Calculated properties

S substitutional for Mo at the C11b MoSi₂ (211) twin boundary, areal solute density 1/0.85 nm⁻² by RPBE (remark: not checked against measurements) -> Rice-Wang embrittlement energy per solute atom, signed negative for embrittlers and positive for cohesion enhancers, solute at its lowest-energy site on either fracture surface -3.07 eV